Calculated properties

rhombohedral bismuth(III) telluride in R$\bar{3}$m, chlorine interstitial, μ$_{i}$ = μ$_{i}$(pure element) for every species by HSE06 (remark: a lower state may be missing; not checked against measurements) -> E$_{form}$ (E$_{F}$ at midgap) 0.73 eV, energetically most favorable charge state, Fermi level halfway between VBM and CBM -1 e, defect formation energy of the +1 charge state for E$_{F}$ at the valence band edge 0.39 eV, defect formation energy of the -1 charge state for E$_{F}$ at the valence band edge 1.15 eV